GeMnZr (P-62m, hexagonal)
functional: DFT-PBEsol
shear modulus: 68 GPa
Young's modulus: 174 GPa

CaTi63 (Fmm2, orthorhombic)
functional: DFT-PBEsol
shear modulus: 44 GPa
Young's modulus: 118 GPa

CoLi8Mg7O16Rb8 (Cm, monoclinic)
functional: DFT-r2SCAN
shear modulus: 30 GPa
Young's modulus: 76 GPa

Al2AuTh (Cmcm, orthorhombic)
functional: DFT-r2SCAN
shear modulus: 56 GPa
Young's modulus: 145 GPa

Pt3SrZn2 (P6/mmm, hexagonal)
functional: DFT-r2SCAN
shear modulus: 65 GPa
Young's modulus: 167 GPa

MoCrAl2B2 (Amm2)
functional: DFT-r2SCAN
shear modulus: 153 GPa
Young's modulus: 370 GPa

BiCdO3 (R3, rhombohedral)
functional: DFT-r2SCAN
shear modulus: 38 GPa
Young's modulus: 104 GPa

Na2AuSb (Cmcm)
functional: r2SCAN+rVV10
shear modulus: 16 GPa
Young's modulus: 41 GPa

Ba3Bi4 (Fdd2, orthorhombic)
functional: r2SCAN+rVV10
shear modulus: 12 GPa
Young's modulus: 32 GPa

CuOY3 (Cmcm, orthorhombic)
functional: DFT-PBEsol
shear modulus: 43 GPa
Young's modulus: 110 GPa

In2Te8Zn5 (I-4m2, tetragonal)
functional: DFT-r2SCAN
shear modulus: 21 GPa
Young's modulus: 53 GPa

Ba2BiTaO6 (C2/m)
functional: DFT-r2SCAN
shear modulus: 46 GPa
Young's modulus: 125 GPa

ZnSnP4O12 (C2/c)
functional: DFT-r2SCAN
shear modulus: 20 GPa
Young's modulus: 53 GPa

Cu2LiSi (Fm-3m, cubic)
functional: DFT-r2SCAN
shear modulus: 64 GPa
Young's modulus: 162 GPa

Hf4N3Zn (P6_3/mmc, hexagonal)
functional: DFT-PBEsol
shear modulus: 111 GPa
Young's modulus: 281 GPa

Ca2O3Zn (Cmc2_1, orthorhombic)
functional: DFT-r2SCAN
shear modulus: 32 GPa
Young's modulus: 88 GPa

AgBO4Zn2 (I-42m, tetragonal)
functional: DFT-r2SCAN
shear modulus: 49 GPa
Young's modulus: 133 GPa

Ca5MnO6 (C2/m)
functional: DFT-r2SCAN
shear modulus: 74 GPa
Young's modulus: 185 GPa

MnSi2Ti (Pbam, orthorhombic)
functional: DFT-r2SCAN
shear modulus: 122 GPa
Young's modulus: 290 GPa

GaSiY2 (Amm2, orthorhombic)
functional: DFT-r2SCAN
shear modulus: 62 GPa
Young's modulus: 149 GPa

alpha-C2Th (C2/c, monoclinic)
functional: DFT-r2SCAN
shear modulus: 52 GPa
Young's modulus: 136 GPa

Ga6Hf3V2 (Pmmn, orthorhombic)
functional: DFT-r2SCAN
shear modulus: 86 GPa
Young's modulus: 208 GPa

Ge2O6Zr (Pbcn, orthorhombic)
functional: DFT-r2SCAN
shear modulus: 119 GPa
Young's modulus: 304 GPa

Li5Pd5Sr2 (Pmmm, orthorhombic)
functional: DFT-r2SCAN
shear modulus: 25 GPa
Young's modulus: 65 GPa